Formula	Symmetry	Case	Theory	Volume [Å³/atom]
NiCoSi2	Pmn2_1	-	GFN1-xTB (tight binding)	13.0
AgLiC2	P-6m2	+1.5% biaxial strain in the (0001) plane	PBEsol	16.6